Computed values

At the HSE06 level, YHfCu in P4/nmm, #129 shows a formation enthalpy of -0.08 eV/atom.
At the MACE-MPA-0 (machine-learned potential) level, CsYIn₂I₆ in R3, #146 shows a formation enthalpy of -1.23 eV/atom.
At the PBEsol level, LaIrGe₃ in I4mm, #107 shows a formation enthalpy of -0.77 eV/atom.
According to PBEsol, Ba₃Sr₅Si₁₆ in Pm, #6 has a formation enthalpy of -0.35 eV/atom.